Simulation summary

LaRhPdP2 [P4/nmm] / PET-OMAD-S (machine-learned potential) / lowest q = 0 optical phonon frequency ν_opt (minus sign if imaginary): 77.32 cm^-1
CoPdCuSn [P3m1] / PBEsol / lowest q = 0 optical phonon frequency ν_opt (minus sign if imaginary): 116.9 cm^-1
LiCdInSe3 [Cm] / MACE-MPA-0 (machine-learned potential) / lowest q = 0 optical phonon frequency ν_opt (minus sign if imaginary): 42.75 cm^-1
CaLa2Cu3 [P4/mmm] / PBEsol / lowest q = 0 optical phonon frequency ν_opt (minus sign if imaginary): 49.26 cm^-1
CaY2Ag6 [P6/mmm] / PBEsol / lowest q = 0 optical phonon frequency ν_opt (minus sign if imaginary): 62.37 cm^-1
ScCoPtGa [F-43m] / PET-OMat-S (machine-learned potential) / lowest q = 0 optical phonon frequency ν_opt (minus sign if imaginary): 130.9 cm^-1
Sc2In3N5 [R3m] / PET-OMAD-S (machine-learned potential) / lowest q = 0 optical phonon frequency ν_opt (minus sign if imaginary): 48.62 cm^-1
Sc3AsTe2 [C2/c] / PET-OMAD-S (machine-learned potential) / lowest q = 0 optical phonon frequency ν_opt (minus sign if imaginary): 66.20 cm^-1
Zr2AgIn [P4/mmm] / PBEsol / lowest q = 0 optical phonon frequency ν_opt (minus sign if imaginary): 96.35 cm^-1
ordered Ba0.5Sr0.5PtGa [P-3m1] / PET-OMAD-S (machine-learned potential) / lowest q = 0 optical phonon frequency ν_opt (minus sign if imaginary): 46.19 cm^-1
ordered Cs0.6Rb0.4I [C2/m] / PET-MAD-S 1.6 (machine-learned potential) / lowest q = 0 optical phonon frequency ν_opt (minus sign if imaginary): 26.89 cm^-1
BaCuGa2 [Cmcm] / PET-MAD-S 1.6 (machine-learned potential) / lowest q = 0 optical phonon frequency ν_opt (minus sign if imaginary): 59.46 cm^-1